We ran r2SCAN on Ag3PbGe2Si2P6 (space group Fmm2) and found that its bulk modulus is 75 GPa.
We ran r2SCAN+rVV10 on BiNOF6 (space group P-1) and found that its density is 4.60 g/cm³, its energy above competing phases is -36 meV/atom and its cohesive energy is 3.31 eV/atom.
We ran r2SCAN on Mg5Mo4Re2O24 (space group P-1) and found that its theoretical band gap is 2.61 eV.
We ran r2SCAN on LaPtSi2 (space group Cmcm) and found that its volume is 19.7 Å³ per atom.